Simulation summary

## aqueous [Co(C2HO4)(H2O)5]⁺, octahedral, quartet, ligand bound by 1 carboxyl O, protonated at carboxyl O; ligand, in any protonation state: oxalate
B3LYP-D4/C-PCM with 12 explicit outer waters results
mean bond length from Co to the ligand's carboxyl O: 2.093 Å
mean bond length from Co to water: 2.146 Å
number of hydrogen bonds donated to the outer waters: 10
number of hydrogen bonds accepted from the outer waters: 5